Simulation summary

Task: estimate the revPBE+D3(BJ) result for Ag2Bi2TeSCl4 in Amm2, no. 38 (remark: doubtful: it includes the strain energy of another functional's geometry).
Answer: ΔH_mix relative to AgBiSCl2 (Cmcm) and AgBiTeCl2 (Cmcm) -3.143 meV atom⁻¹